Simulation summary

Task: estimate the MACE-MPA-0 (machine-learned potential) result for Ti substituting for Pd (11-fold site) in Pd2Ge (P31m) (1 in 18).
Answer: ΔE_sub 0.01 eV

Task: estimate the optB86b-vdW result for a bismuth-for-tantalum substitution (site 2 of 2) in Ta3W4Mo (P4/mmm, No. 123) (on 1 of 12 sublattice sites) (remark: doubtful: it includes the strain energy of another functional's geometry).
Answer: ΔE_sub 3.65 eV

Task: estimate the DFT (PBEsol) result for a cobalt-for-rhodium substitution in NbRhAs2 (Pnma, No. 62) (on 1 of 8 sublattice sites).
Answer: ΔE_sub 0.49 eV

Q: What does DFT (PBEsol) give for a sulfur-for-bromine substitution in CsTlBr2 (R-3m, No. 166) (on 1 of 14 sublattice sites)?
A: The ΔE_sub is 2.67 eV.

Q: What does DFT (r2SCAN) give for Cl substituting for Se (site 2 of 2) in Y8GaSe4S3 (R-3m) (1 in 8)?
A: The ΔE_sub is 1.00 eV.

Task: estimate the MACE-MPA-0 (machine-learned potential) result for a rhodium-for-iridium substitution in FeIr3 (Pm-3m, No. 221) (on 1 of 24 sublattice sites).
Answer: ΔE_sub -0.07 eV

Q: What does r²SCAN+D3(BJ)-ATM give for a magnesium-for-titanium substitution in antiferrodistortive SrTiO3 (on 1 of 8 sublattice sites)?
A: The ΔE_sub is 6.54 eV.

Q: What does r²SCAN+D3(BJ)-ATM give for an antimony-for-tellurium substitution (site 3 of 3) in Mo2V2S5Te3 (Cm, No. 8) (on 1 of 6 sublattice sites)?
A: The ΔE_sub is 0.56 eV.

Task: estimate the MACE-MPA-0 (machine-learned potential) result for an oxygen-for-nitrogen substitution (site 4 of 4) in ordered Ta0.875Nb0.125N (C2, No. 5) (on 1 of 24 sublattice sites).
Answer: ΔE_sub -0.27 eV

Q: What does mBEEF give for a tin-for-palladium substitution in pyrite-type PdSe2 (on 1 of 8 sublattice sites) (remark: doubtful: it includes the strain energy of another functional's geometry)?
A: The ΔE_sub is 0.77 eV.

Task: estimate the hybrid DFT (HSE06) result for a gallium-for-aluminum substitution in Ba2WAlO6 (Fm-3m, No. 225) (on 1 of 4 sublattice sites) (remark: doubtful: the cells may differ in a second way, such as a distortion that only some of them made, so their differences needn't come from the stated change).
Answer: ΔE_sub 2.66 eV

Task: estimate the DFT (r2SCAN) result for a tin-for-silicon substitution (site 5 of 5) in HfCo2NiSi5 (P3m1, No. 156) (on 1 of 20 sublattice sites).
Answer: ΔE_sub 1.12 eV

Task: estimate the hybrid DFT (HSE06) result for a silver-for-magnesium substitution in MgRh2Bi4 (R-3m, No. 166) (on 1 of 4 sublattice sites).
Answer: ΔE_sub 1.04 eV

Q: What does DFT (r2SCAN) give for Bi substituting for Sc in scheelite-type ScVO4 (I41/a) (1 in 8)?
A: The ΔE_sub is 6.53 eV.

Task: estimate the PET-OMat-S (machine-learned potential) result for a silicon-for-gallium substitution in Fe2CoGa (P4/mmm, No. 123) (on 1 of 8 sublattice sites).
Answer: ΔE_sub -0.58 eV

Task: estimate the DFT (r2SCAN) result for a platinum-for-thallium substitution in BaTlAs (P3m1, No. 156) (on 1 of 9 sublattice sites) (remark: doubtful).
Answer: ΔE_sub 0.27 eV

Task: estimate the r²SCAN+rVV10 result for an arsenic-for-tellurium substitution (site 6 of 7) in Mo3VSeTe7 (P3m1, No. 156) (on 1 of 21 sublattice sites).
Answer: ΔE_sub 0.78 eV

Task: estimate the PET-OMat-S (machine-learned potential) result for a ruthenium-for-titanium substitution in Heusler TiCo2Al (Fm-3m, No. 225) (on 1 of 8 sublattice sites).
Answer: ΔE_sub 2.01 eV

Q: What does DFT (r2SCAN) give for Rb substituting for K in Cs5KBi2 (P-6m2) (1 in 4)?
A: The ΔE_sub is 0.02 eV.

Q: What does PET-OMat-S (machine-learned potential) give for a manganese-for-magnesium substitution in MgScZr2C (P4/mmm, No. 123) (on 1 of 8 sublattice sites)?
A: The ΔE_sub is 1.17 eV.

Task: estimate the DFT (PBEsol) result for F substituting for O (4-fold site) in BaPr2CuO5 (P4/mbm) (1 in 20).
Answer: ΔE_sub -0.89 eV

Q: What does vdW-DF3-opt2 give for a zinc-for-tantalum substitution in MAX-phase Ta2GaC (on 1 of 16 sublattice sites) (remark: doubtful: it includes the strain energy of another functional's geometry)?
A: The ΔE_sub is 2.67 eV.

Task: estimate the hybrid DFT (HSE06) result for a silver-for-magnesium substitution in MgZrIn6 (P4/mmm, No. 123) (on 1 of 4 sublattice sites).
Answer: ΔE_sub 0.51 eV

Task: estimate the SevenNet-0 (machine-learned potential) result for a niobium-for-nickel substitution in beta-NiAl (on 1 of 16 sublattice sites).
Answer: ΔE_sub 1.16 eV

Task: estimate the DFT (PBEsol) result for an oxygen-for-carbon substitution (next to 1 Al) in Y3AlC3 (Pmma, No. 51) (on 1 of 12 sublattice sites).
Answer: ΔE_sub -4.64 eV

Task: estimate the r²SCAN+D3(BJ) result for Sb substituting for Se (next to 3 Zr) in ZrPtSe2Te2 (P3m1) (1 in 8).
Answer: ΔE_sub 1.97 eV

Q: What does hybrid DFT (HSE06) give for an oxygen-for-sulfur substitution (site 2 of 3) in Sr2Hf3S8 (C2/m, No. 12) (on 1 of 16 sublattice sites)?
A: The ΔE_sub is -2.19 eV.

Q: What does DFT (PBEsol) give for a hafnium-for-scandium substitution in Y4ScAs5 (I4/m, No. 87) (on 1 of 4 sublattice sites)?
A: The ΔE_sub is 0.49 eV.

Task: estimate the r²SCAN+rVV10 result for an aluminum-for-platinum substitution in MgPt2Zn2Ga2 (R-3m, No. 166) (on 1 of 8 sublattice sites).
Answer: ΔE_sub 2.14 eV

Task: estimate the PET-OMat-S (machine-learned potential) result for a magnesium-for-scandium substitution in rock salt ScS (Fm-3m, No. 225) (on 1 of 16 sublattice sites).
Answer: ΔE_sub 1.05 eV

Task: estimate the PET-OMat-S (machine-learned potential) result for a nickel-for-gold substitution (next to 6 Sb) in Au4GeSb3 (Pm-3m, No. 221) (on 1 of 16 sublattice sites).
Answer: ΔE_sub -0.26 eV

Q: What does optB88-vdW give for a hafnium-for-scandium substitution in Mg7Sc (Fm-3m, No. 225) (on 1 of 8 sublattice sites) (remark: doubtful: it includes the strain energy of another functional's geometry)?
A: The ΔE_sub is 0.63 eV.